crystal & symmetry & system & functional & ionization potential [eV] & observed \\
\hline
bixbyite indium oxide (111) surface & - & 3 O termination above 3 O and 3 O, from the bulk band edges & r2SCAN meta-GGA & 6.89 & In2O3 (Ia-3): ionisation energy = 8.15 eV \\
monoclinic Be₂Ge₂As₃P (111̄) surface & #5 & P termination above BeGe, from the bulk band edges & HSE06 hybrid DFT & 5.50 & - \\
Rb2CrF5 & Pnma & (100) surface, ending in Rb (out of RbCr) over 2 F, F, Cr (out of RbCr), Rb2F4 and RbCr, from the bulk band edges & r2SCAN+U & 5.77 & - \\
Ca4BiSbO & I4mm & (110) surface, ending in half a plane of Ca over Ca2BiSbO, from the bulk band edges & HSE06 hybrid DFT & 2.73 & - \\
orthorhombic lithium thiocyanate (111) surface & #62 & half a plane of N termination above C, from the bulk band edges & r2SCAN meta-GGA & 6.19 & - \\
tetragonal ordered BeTe₀.₇₅Se₀.₂₅ (001) surface & #115 & half a plane of Be termination above Te, Be, Te, Be and Te, from the bulk band edges & HSE06 hybrid DFT & 5.48 & - \\
monoclinic BiIn₃S₆ (101̄) surface & #11 & S termination above In and S, from the bulk band edges & HSE06 hybrid DFT & 6.46 & - \\
orthorhombic ordered Mg₀.₅Zn₀.₅Se (100) surface & #26 & ZnSe termination above MgSe, from the bulk band edges & r2SCAN+rVV10 & 6.51 & - \\
monoclinic Y₃BiO₃ (100) surface & #12 & O termination above YBi, from the bulk band edges & r2SCAN meta-GGA & 2.59 & - \\
HgCdTe2 & Cm & (010) surface, ending in HgCdTe2 over HgCdTe2, from the bulk band edges & r2SCAN+rVV10 & 5.18 & - \\
trigonal AgZnScF₆ (101̄0) surface & #163 & Zn (out of ZnSc) termination above half a plane of F, half a plane of F, Sc (out of ZnSc) and Ag₂F₄, from the bulk band edges & HSE06 hybrid DFT & 6.53 & - \\
monoclinic BiInS (401̄) surface & #12 & Bi termination above InS, from the bulk band edges & r2SCAN+rVV10 & 5.03 & - \\
trigonal NiAs₂O₆ (101̄1) surface & #162 & O termination above O and As, from the bulk band edges & r2SCAN+U & 8.36 & - \\
monoclinic AgSbSe₂F₆ (100) surface & #15 & AgF₂ termination above F, from the bulk band edges & HSE06 hybrid DFT & 8.48 & - \\
AgMnPO4 & P-1 & (001) surface, ending in O over P, from the bulk band edges & HSE06 hybrid DFT & 7.34 & - \\
cubic beryllium nitride (111) surface & #206 & 3 Be termination above 3 Be and 6 Be, from the bulk band edges & HSE06 hybrid DFT & 5.17 & - \\